According to r²SCAN, Hf₀.₅Zr₀.₅O₂ in the polar orthorhombic Pca2_1 structure with Nb replacing 12.5% of the cations and 3.12% of the cation sites left empty for charge compensation (cell and ions relaxed to zero stress, single Zr₁₄Hf₁₃Nb₄O₆₄ SQS cell) (remark: not checked against measurements) has an a-axis length of 5.269 Å, a lattice parameter b of 5.027 Å and a cell parameter c of 5.071 Å.

At the r2SCAN+rVV10 level, cubic NaCl-structured AlN with anion-site O (12.5% of anion sites) compensated by cation-site vacancies (4.17% of cation sites) (Al₄₆N₄₂O₆ supercell, cell shape and volume relaxed to zero stress) (remark: not checked against measurements) shows an a-axis length of 4.025 Å.

According to HSE06, wurtzite Al₀.₆₇Sc₀.₃₃N co-doped with Ca (2.08% of cation sites) and Hf (2.08% of cation sites) (cell and ions relaxed to zero stress, single Al₃₀Sc₁₆HfCaN₄₈ SQS cell) (remark: not checked against measurements) has an a-axis length of 3.290 Å and a cell parameter c of 5.001 Å.

According to LDA, rutile TiO2 with 4 F for O and 1 Ti vacancy in 16 formula units (lowest arrangement found, stress-free, space group P1, the ideal rutile cell's axes a ≤ b) (remark: not checked against measurements) has a unit-cell dimension a of 4.564 Å, a b of 4.565 Å, a unit-cell edge length c of 2.915 Å, a volume per f.u. of 30.37 Å3 and a maximum absolute deviation of the lattice angles α, β, γ from 90° of 0.3 °.